Calculated properties

Al<sub>4</sub>Eu (100) surface in I4/mmm, No. 139, 4.3 Å slab by DFT (PBE) (remark: doubtful) => density of states within about 0.2 eV of the Fermi energy 1.104 states/eV per atom, spin polarisation near the Fermi level 55.84 %
TiSiN<sub>2</sub>O in Cm, No. 8 by SevenNet-0 (machine-learned potential) => cell volume per atom 13.4 Å3/atom